amorphous SiO2 with 4.1 OH per nm², reaction O-H* + MoO2Cl2 → O-MoO2Cl* + HCl at a full inhibitor layer of (3-aminopropyl)triethoxysilane (bound by APTES + H* → SiC7H18NO2* + C2H6O; 1.4 per nm²), 1.45 nm² cell, gas at 10 Pa by transition-state theory on rev-vdW-DF2//r2SCAN+rVV10 (remark: not checked against measurements; an unconfirmed saddle; one patch of a glass that a learned potential made; the separated products may be too high; the slab has a lower form; with estimated vibrations) => log10 of the net rate per site in s⁻¹ at 250 °C, ignoring competing reactions -4.6, log10 of the net rate per site in s⁻¹ at 400 °C, ignoring competing reactions -3.8, log10 of the net rate per site in s⁻¹ at 550 °C, ignoring competing reactions -3.3